First-principles data

Co(0001) (bare) versus SiOCH, represented by methylated amorphous SiO2 with 2.8 Si–CH3 and 1.4 OH per nm², initial uptake of bis(ethylcyclopentadienyl)ruthenium after the inhibitor aniline (100 Pa; a layer with a one-molecule gap in each cell wherever it stays), precursor at 10 Pa
functional: transition-state theory on rev-vdW-DF2//r2SCAN+rVV10 (no better than guessing on published processes)
remark: this method missed its lab check on sticking probabilities; first steps on ideal surfaces, not a film's selectivity; one patch of a glass that a learned potential made; the slab may have a lower form; this approach missed its lab check on selectivity; uptake on Co(0001) may be too high; uptake on SiOCH is rough
log10[uptake rate on Co(0001) / uptake rate on SiOCH] at 250 °C: 17.7
log10[uptake rate on Co(0001) / uptake rate on SiOCH] at 350 °C: 14.6